{"compound": "cesium hexabromoplatinate", "space_group": "Fm-3m, no. 225", "method": "PBE", "V/N [Å³/atom]": 37.5}
{"compound": "cubic perovskite rubidium lead bromide", "system": "at p = 2 GPa", "method": "r2SCAN", "V/N [Å³/atom]": 38.2}
{"compound": "hafnium cobalt silicide HfCoSi", "space_group": "F-43m, no. 216", "system": "at p = 16 GPa", "method": "MACE-MPA-0 (machine-learned potential)", "V/N [Å³/atom]": 14.8}
{"compound": "ordered Ga0.5Al0.5N", "space_group": "P3m1, no. 156", "system": "+0.75% (11-20) biaxial strain", "method": "PBE", "remark": "without LO-TO splitting", "maximum zone-center phonon frequency (no LO-TO splitting) [cm⁻¹]": 673}